1. HfNiSi3 (space group P2/m, #10): SevenNet-l3i5 (machine-learned potential) (remark: without LO-TO splitting) top zone-centre optical mode 489 cm⁻¹
2. TiZr2CrN4 (space group R3m, #160): PET-OMat-S (machine-learned potential) (remark: without LO-TO splitting) top zone-centre optical mode 548 cm⁻¹